- NaTlSr2Cl6 (space group R3): r²SCAN+rVV10 d_NN(Na–Cl) 2.82 Å, d_NN(Sr–Cl) 2.84 Å, d_NN(Tl–Cl) 3.08 Å
- Na2BaOS (space group Cmcm): DFT-r2SCAN d_NN(Na–O) 2.23 Å, d_NN(Na–S) 2.71 Å, d_NN(Ba–O) 2.84 Å
- ScZrZn6 (space group Amm2): DFT-r2SCAN closest Zn–Zn contact distance 2.69 Å, d_NN(Sc–Zn) 2.80 Å, d_NN(Zr–Zn) 2.81 Å
- LaTmS3 (space group P2_1/m): DFT-r2SCAN d_NN(Tm–S) 2.60 Å, d_NN(La–S) 2.88 Å
- Pd5Ga (space group C2/m): DFT-r2SCAN d_NN(Pd–Ga) 2.59 Å, closest Pd–Pd contact distance 2.70 Å
- KCuBr3 (space group P2_1/c): r²SCAN+rVV10 d_NN(Cu–Br) 2.41 Å, d_NN(K–Br) 3.21 Å
- BaAg2SiSe4 (space group I222): r²SCAN+rVV10 d_NN(Si–Se) 2.28 Å, d_NN(Ag–Se) 2.59 Å, d_NN(Ba–Se) 3.38 Å
- CsLiRuF6 (space group P312): DFT-r2SCAN d_NN(Ru–F) 1.93 Å, d_NN(Li–F) 2.04 Å, d_NN(Cs–F) 2.96 Å
- Sr3Ag2Zn2P4 (space group P-3m1): DFT-r2SCAN d_NN(Zn–P) 2.46 Å, d_NN(Ag–P) 2.48 Å, d_NN(Sr–P) 3.11 Å
- Cs3KCa2F9 (space group P-3m1): DFT-r2SCAN d_NN(Ca–F) 2.23 Å, d_NN(K–F) 2.53 Å, d_NN(Cs–F) 3.27 Å
- CaCuGe2O6 (space group C2/c): DFT-r2SCAN d_NN(Ge–O) 1.74 Å, d_NN(Cu–O) 1.87 Å, d_NN(Ca–O) 2.28 Å
- MgAu2F8 (space group I-4): DFT-r2SCAN d_NN(Au–F) 1.90 Å, d_NN(Mg–F) 1.94 Å
- ZrZnPN (space group R-3m): DFT-r2SCAN d_NN(Zr–N) 2.12 Å, d_NN(Zn–P) 2.32 Å
- ordered Zr0.5Ti0.5NiSn (space group Pm): DFT-r2SCAN d_NN(Ni–Sn) 2.53 Å, d_NN(Ti–Ni) 2.55 Å, d_NN(Zr–Ni) 2.60 Å
- RbYP2O7 (space group P21/c): DFT-r2SCAN d_NN(P–O) 1.50 Å, d_NN(Y–O) 2.20 Å, d_NN(Rb–O) 2.94 Å
- CaTi(SO4)3 (space group R3c): DFT-r2SCAN d_NN(S–O) 1.44 Å, d_NN(Ti–O) 1.94 Å, d_NN(Ca–O) 2.29 Å
- Na2VF5 (space group C2/c): r²SCAN+U d_NN(V–F) 1.91 Å, d_NN(Na–F) 2.20 Å
- HfTa5Mn6 (space group Cmmm): DFT-r2SCAN d_NN(Ta–Mn) 2.62 Å, d_NN(Hf–Mn) 2.67 Å
- Sr3InAs3 (space group Cmce): r²SCAN+rVV10 d_NN(In–As) 2.63 Å, d_NN(Sr–As) 3.11 Å
- ordered BaHf0.5Ti0.5O3 (space group Fm-3m): DFT-r2SCAN d_NN(Ti–O) 1.99 Å, d_NN(Hf–O) 2.09 Å, d_NN(Ba–O) 2.89 Å
- KLi2CrH6 (space group Pnnm): DFT-r2SCAN d_NN(Cr–H) 1.69 Å, d_NN(Li–H) 1.83 Å, d_NN(K–H) 2.82 Å
- PdGeTe (space group Pca2_1): DFT-r2SCAN d_NN(Pd–Ge) 2.52 Å, d_NN(Ge–Te) 2.69 Å
- Rh5B4 (space group P6_3/mmc): DFT-r2SCAN d_NN(Rh–B) 2.07 Å
- TiRh7 (space group Fm-3m): DFT-r2SCAN closest Rh–Rh contact distance 2.69 Å, d_NN(Ti–Rh) 2.69 Å
- KTlSnSe2 (space group C2/m): r²SCAN+rVV10 d_NN(Sn–Se) 2.63 Å, d_NN(Tl–Se) 3.00 Å, d_NN(K–Se) 3.26 Å
- Ta4Mo3Pt (space group Pmmm): DFT-r2SCAN d_NN(Ta–Mo) 2.72 Å, d_NN(Ta–Pt) 2.79 Å
- Sr2RhIrO6 (space group C2/m): DFT-r2SCAN d_NN(Ir–O) 1.98 Å, d_NN(Rh–O) 2.04 Å, d_NN(Sr–O) 2.41 Å
- RbAgMnTe2 (space group Cmme): r²SCAN+rVV10 d_NN(Ag–Te) 2.63 Å, d_NN(Mn–Te) 2.74 Å, d_NN(Rb–Te) 3.76 Å
- CrPt8 (space group I4/mmm): DFT-r2SCAN closest Pt–Pt contact distance 2.71 Å, d_NN(Cr–Pt) 2.74 Å
- Ba3Ag3Zn8 (space group Immm): DFT-r2SCAN closest Zn–Zn contact distance 2.53 Å, d_NN(Ag–Zn) 2.60 Å, d_NN(Ba–Ag) 3.31 Å, d_NN(Ba–Zn) 3.43 Å
- Ta5V (space group Cmmm): DFT-r2SCAN d_NN(Ta–V) 2.78 Å, closest Ta–Ta contact distance 2.82 Å
- La2Sc3Sn4 (space group P2_1/c): DFT-r2SCAN d_NN(Sc–Sn) 2.94 Å, d_NN(La–Sn) 3.18 Å